DFT results

[r²SCAN+rVV10] Fm-3m Al(111) on Pbcm PbO(100) (remark: this method failed a lab check: work of separation): interface separation energy = 0.429 J/m2
[r²SCAN+rVV10] RbNdSe2(10-14) (R-3m) covered by molybdenum dioxide (100) (P42/mnm) (remark: this method failed a lab check: work of separation): interface separation energy = 0.737 J/m2